transition-state theory on HSE06-D3(BJ)//r2SCAN+rVV10 with a CCSD(T) cluster correction predicts that the etch step (*O)2SiF2 + H2S(g) → (*O)SiF2(SH) + *OH (H2S breaking the Si-O back bond) on α-quartz SiO2(0001) with 9.7 geminal silanols per nm² (1.44 nm² cell) (remark: r2SCAN+rVV10 missed its lab check on barriers; a higher saddle may lie on the way) has a log10 of the rate of crossing the barrier in s⁻¹ (from the gas at 1 Torr, per free site, 25 °C) of -30.9, a log10 of the rate of crossing the barrier in s⁻¹ (from the gas at 1 Torr, per free site, 250 °C) of -17.0, a log10 of the rate of crossing the barrier in s⁻¹ (from the gas at 1 Torr, per free site, 600 °C) of -9.5, a log10 of the rate constant of crossing the barrier in s⁻¹ (from the adsorbed state, 25 °C) of -28.3, a log10 of the rate constant of crossing the barrier in s⁻¹ (from the adsorbed state, 250 °C) of -11.4 and a log10 of the rate constant of crossing the barrier in s⁻¹ (from the adsorbed state, 600 °C) of -2.3.
transition-state theory on rev-vdW-DF2//r2SCAN+rVV10 gives the etch step (*Si)(*SiH)2SiH + NH3(g) → (*Si)(*SiH)SiH(NH2) + *SiH2 (NH3 breaking the Si-Si chain bond) on (110) surface of silicon with every outermost atom terminated by a single hydrogen atom (1.25 nm² supercell) (remark: r2SCAN+rVV10 missed its lab check on barriers) a log10 of the rate of crossing the barrier in s⁻¹ (from the gas at 1 Torr, per free site, 25 °C) of -23.7, a log10 of the rate of crossing the barrier in s⁻¹ (from the gas at 1 Torr, per free site, 250 °C) of -12.5, a log10 of the rate of crossing the barrier in s⁻¹ (from the gas at 1 Torr, per free site, 600 °C) of -6.3 and a log10 of the rate constant of crossing the barrier in s⁻¹ (from the adsorbed state, 25 °C) of -17.5.
transition-state theory on ωB97M-V//r2SCAN+rVV10 predicts that the etch step (*Ge)2(*SiH)GeH + H2O(g) → (*Ge)2(*SiH)Ge(OH) + H2(g) (H2O replacing H) on Si0.5Ge0.5(100)-2×1 capped with one H per dimer atom (surface unit cell of 1.22 nm²) (remark: r2SCAN+rVV10 missed its lab check on barriers; one random arrangement of the alloy) has a log10 of the rate of crossing the barrier in s⁻¹ (from the gas at 1 Torr, per free site, 25 °C) of -25.0, a log10 of the rate of crossing the barrier in s⁻¹ (from the gas at 1 Torr, per free site, 250 °C) of -13.3, a log10 of the rate of crossing the barrier in s⁻¹ (from the gas at 1 Torr, per free site, 600 °C) of -6.8, a log10 of the rate constant of crossing the barrier in s⁻¹ (from the adsorbed state, 25 °C) of -19.8 and a log10 of the rate constant of crossing the barrier in s⁻¹ (from the adsorbed state, 250 °C) of -6.5.
transition-state theory on HSE06-D3(BJ)//r2SCAN+rVV10 predicts that the etch step (*Ge)2(*GeCl)GeCl + HCl(g) → (*Ge)(*GeCl)GeCl2 + *GeH (HCl breaking the Ge-Ge back bond) on (2×1) Ge(100) with Cl on every dimer atom, one each (surface unit cell of 1.28 nm²) (remark: r2SCAN+rVV10 missed its lab check on barriers) has a log10 of the rate of crossing the barrier in s⁻¹ (from the gas at 1 Torr, per free site, 25 °C) of -22.0, a log10 of the rate of crossing the barrier in s⁻¹ (from the gas at 1 Torr, per free site, 250 °C) of -11.3, a log10 of the rate of crossing the barrier in s⁻¹ (from the gas at 1 Torr, per free site, 600 °C) of -5.6, a log10 of the rate constant of crossing the barrier in s⁻¹ (from the adsorbed state, 25 °C) of -15.9 and a log10 of the rate constant of crossing the barrier in s⁻¹ (from the adsorbed state, 250 °C) of -4.5.